DFT results

- amorphous gallium-zinc oxide (2:1 Ga:Zn), Ga atom (neighbours O at 1.84, 1.85 and 1.97 Å; nearest metal Zn at 2.80 Å; 2.26 Å from the defect) with the most spin in its sphere at an O vacancy (charge +1; the missing O was bonded to 2 Ga and 2 Zn; nearest metals Ga at 2.2 Å, Ga at 2.3 Å, Zn at 2.4 Å, Zn at 2.6 Å and Ga at 3.5 Å): LAK on r2SCAN geometries (remark: a learned potential made the glass; this form is never the stable one in HSE06) N_s↑ − N_s↓ in the atom's PAW sphere 0.114 electrons, α minus β p-electron population in the atom's PAW sphere 0.105 electrons, d-orbital spin population in the atom's PAW sphere 0.008 electrons
- amorphous In-Ga-Zn-O (In:Ga:Zn = 1:3:2), O atom (of a hydroxyl; neighbours Ga at 1.91 Å (which has 5 O), Zn at 2.38 Å (5 O), In at 2.44 Å (4 O); H at 0.988 Å; 0.99 Å from the defect) at interstitial H (charge -1; as a hydroxyl; nearest metals Ga at 2.4 Å, Ga at 2.5 Å, Zn at 2.6 Å, Zn at 2.7 Å and In at 2.8 Å): r2SCAN ΔSCF (remark: a learned potential made the glass; metals trap two of the electrons, and in HSE06 such forms are almost never as stable as charge +1; without the cell's charged background, about 0.2 eV higher per unit of positive charge) O 1s BE shift vs. mean O BE of the defect-free film -0.20 eV
- pristine Cu(111), HfCl4 adsorbed on a full inhibitor layer of HCOOH (bound by HCOOH → CHO2* + ½ H2; 6.7 per nm²), less one molecule per cell,, 1.48 nm² surface unit cell, gas-phase pressure of 10 Pa: transition-state theory on optB88-vdW//r2SCAN+rVV10 (remark: not checked against measurements; with estimated vibrations) common logarithm of the fraction of sites occupied by the intact molecule at equilibrium at 250 °C, disregarding reactions 0.0
- β-silicon nitride, S-on-N substitution, charge +1, C3h symmetry, atom: the defect's S, with 3 Si as neighbours: PBEsol at r2SCAN's lattice ω_E (stiffest axis, all other atoms clamped) 493 1/cm
- dissociation of adsorbed Cp into adsorbed cyclo[CCHCHCHCH] and an adsorbed H atom on the Si-terminated CoSi2(111) surface: rev-vdW-DF2 C–H distance in the transition state, breaking bond 1.58 Å, transition-state imaginary-mode wavenumber with immobile slab atoms, sign dropped 754 1/cm, q_Bader(ads) at the TS -0.84 e, change in forward activation energy on including zero-point energy -0.15 eV
- pseudomorphic Pt overlayer on Nb(110): PBEsol (remark: the same calculation in r2SCAN+rVV10 missed its lab check on wetting; the program warned about an electronic state) binding energy per atom of the first monolayer relative to free atoms (positive = bound) 7.44 eV
- aqueous cleavage of the Si-O bond of SiF3-OB(OH)3⁻ (a cluster model of borosilicate glass) by HF with H3O⁺, 3 additional explicit water molecules, 1 M preassociated etchant, associative pathway: ωB97M-V/SMD//B3LYP-D4 (remark: this method missed its lab check; in ωB97M-V/SMD it lies below a neighboring minimum, so is no barrier from that side) Gibbs free energy change from the isolated reactants to the second transition state (hydrogen transfer) at 25 °C -32.0 kJ mol⁻¹
- Si–H cleavage reaction of SiHF2-H with OH⁻ in water, 3 additional explicit water molecules, 1 M etchant, associative mechanism: ωB97M-V/SMD//B3LYP-D4 (remark: this method missed its lab check) reactant complex (RC) electronic energy relative to infinitely separated reactants -19.5 kJ mol⁻¹, electronic energy ΔE of the first intermediate (an adduct) with the separated reactants as zero -128.5 kJ mol⁻¹, relative electronic energy of TS2 (Si-H scission, separated reactants as zero) -41.1 kJ mol⁻¹, E_elec rel. to isolated reactants (2nd intermediate, bond broken, new group on centre) -43.1 kJ mol⁻¹, ΔE_elec of the product complex vs. separated reactants -197.4 kJ mol⁻¹
- reaction Mo(N(CH3)2)3N* + H* → Mo(N(CH3)2)2N* + HN(CH3)2* on Mo/N-terminated β-Mo2N(001): RPBE//rev-vdW-DF2 (remark: this method puts whole depositions too far uphill) reaction energy E_rxn, non-interacting separate adsorbates -0.15 eV
- gas-phase reaction BCl2(NEt2) → BCl(NEt2) + Cl: r2SCAN-D4//PBE0-D3(BJ) (remark: not checked against measurements) bond strength as the dissociation enthalpy at T = 298 K 488.8 kJ mol⁻¹
- the gas-phase ion-pair formation e⁻ + GeH2(py) → GeH(py)⁺ + H⁻ + e⁻, py: pyridine: CCSD(T)//ωB97X-D3(BJ) (remark: not checked against measurements) thermochemical reaction threshold ΔE(0 K) 8.04 eV
- Ta (tantalum) (No. 229), step running along the [1-10] direction on the (110) facet, obtained from the unreconstructed stepped (9 9 -2) surface with single-layer steps and 14.8 Å terraces: LDA on rescaled PBEsol geometries (remark: the same calculation in r2SCAN+rVV10 missed its lab check) step formation energy E_step per unit cell along the step 925 meV, step formation energy β per unit length 200.6 meV/Å
- gaseous SiH2(SMe)⁺, singlet, cation of: dihydrido(methanethiolato)silicon: ωB97X-D3(BJ) zero-point vibrational energy 1.534 eV, lowest harmonic frequency 91 1/cm, highest vibrational frequency in the harmonic approximation 3209 1/cm
- pristine Mo(110), reaction [C6H17N2Si]* + Mo(PhEt)2 → [C6H17N2Si]Mo(PhEt)* + PhEt (Mo(PhEt)2 = bis(ethylbenzene)molybdenum) at a full inhibitor layer of bis(dimethylamino)dimethylsilane (bound by SiMe2(NMe2)2 → SiC6H17N2* + ½ H2; 2.0 per nm²), 1.54 nm² surface unit cell: rev-vdW-DF2//r2SCAN+rVV10 (remark: not checked against measurements; an unconfirmed saddle) activation barrier relative to the adsorbed state 2.56 eV
- single Li atom on freestanding monolayer 1H-MoS2 with an O_S substitutional defect in the upper face, adsorbed from above: r2SCAN+rVV10 (remark: the spin state depends on the k-mesh) Hirshfeld magnetic moment of Li 0.00 μB, total spin magnetic moment 1 μB
- PtAl2 (platinum dialuminide) (No. 225), C-on-Pt substitution: RPBE (remark: not checked against measurements) formation energy relative to the most stable C site in the extreme Pt-rich limit, where a native defect has zero formation energy 0.00 eV, formation energy relative to the most stable C site in the extreme Al-rich limit, where a native defect has zero formation energy 0.00 eV, E_f − E_f,min for C sites at mid-range chemical potentials 0.00 eV
- the reaction CH3C(O)CHCCHCH* + O* → CH3C(O)CHCCHC* + OH* on Ir(111): harmonic transition-state theory on RPBE//rev-vdW-DF2 log10 of the forward rate constant in s⁻¹ at 200 °C, per site at unit coverages 0.4, log10 of the forward rate constant in s⁻¹ at 300 °C, per site at unit coverages 2.7, log10 of the forward rate constant in s⁻¹ at 400 °C, per site at unit coverages 4.3, log10(k_rev/s⁻¹) at 300 °C, per site at unit coverages 5.0
- wurtzite AlN (P63mc), interstitial C, charge +1, spin 1/2, about Cs symmetry, nucleus: N with 4 Al at 1.85 to 1.91 Å, 3.68 Å from the atom with the most spin, mean of 2 alike: r2SCAN on HSE06 geometries (remark: in a test radical the isotropic part was over 25% off the all-electron value) a_iso(¹⁴N) 4.73 MHz, axial part b of the ¹⁴N hyperfine interaction (A∥ = a_iso + 2b) 0.84 MHz
- InEt3 adsorbed on hydroxylated wurtzite ZnO(10-10), with 3.0 terminal OH, 3.0 bridging OH and 3.0 H2O per nm², 0.75 intact molecules per nm²: r2SCAN+rVV10 (remark: not checked against measurements) adsorption energy (negative if bound) -1.29 eV
- a-InGaZnO4 at a low density of 4.75 g/cm³, Ga atom (bonded to 4 O; 3.88 Å from the defect) at an O vacancy (charge 0; the missing O was bonded to 2 In and 1 Ga; nearest metals Ga at 1.4 Å, In at 1.7 Å, In at 2.3 Å, Ga at 3.3 Å and Zn at 3.8 Å): r2SCAN (remark: not checked against measurements; a learned potential made the glass; with the core hole its sign may differ) Ga 1s BE shift (initial state only) vs. mean Ga BE of the defect-free film 0.11 eV, initial-state Ga 1s core-level shift (CLS) from the same atom's binding energy in the pristine structure 0.07 eV
- aqueous [Ga(C3H10N2)(H2O)4]³⁺ ion, octahedral, singlet, ligand bound by 2 amine N; ligand, in any protonation state: 1,3-diaminopropane: ωB97M-V/SMD//B3LYP-D4 with no outer waters net atomic charge of gallium from intrinsic atomic orbitals 1.34 e, intrinsic atomic orbital charge on the 1,3-diaminopropane ligand 0.69 e, IAO group charge averaged over the water ligands 0.24 e, highest IAO charge on any H atom 0.453 e
- bare TiN(100) slab, reaction [C5H4N]* + MoO2Cl2 → Cl* + [C5H4N]MoO2Cl* at a full inhibitor layer of pyridine (bound by pyridine → C5H4N* + ½ H2; 4.5 per nm²), 1.78 nm² surface unit cell: r2SCAN+rVV10 (remark: not checked against measurements; from a constrained structure, not a true saddle; the top may be a constrained point on the way into the layer) transition-state energy referenced to the reactants at infinite separation 0.86 eV
- CH3CH2CHCH* dissociation to CH3CHCHCH* + H* on Si-terminated PtSi(011) (cell axes ordered b < a < c): optB88-vdW//rev-vdW-DF2 (remark: not checked against measurements) reaction energy E_rxn, non-interacting separate adsorbates -0.62 eV
- CH3(ads) layer on HfSi(210) (Si-term., b < c < a), 1.07 nm² surface supercell: rev-vdW-DF2 (remark: not checked against measurements) average adsorption energy per adsorbate at a coverage of 10.3 nm⁻² (negative if bound) -1.66 eV, average adsorption energy per adsorbate at a coverage of 11.2 nm⁻² (negative if bound) -1.60 eV